DFT results

Crystal	Symmetry	Theory	Remark	ΔE_mix vs. Im-3m Ta and Im-3m Hf [meV/atom]
HfTa	Pm-3m	LDA (VWN)	doubtful: it includes the strain energy of another functional's geometry	95.89